Calculated properties

DFT (PBEsol) run on Al4SbAs3 in P-43m, +2.25% biaxial strain in the (001) plane finished: theoretical density = 3.782 g cm⁻³, average distance from each atom to its closest neighbor = 2.517 Å, shortest center-to-vertex distance in the As coordination polyhedron = 2.501 Å, d_max from As to its first coordination shell = 2.504 Å, strain perpendicular to the (001) plane = -2.347 %
r2SCAN+rVV10 run on AgCuSnBi in No. 156 (remark: doubtful: it includes the strain energy of another functional's geometry) finished: formation energy from the elements = 0.1 eV/atom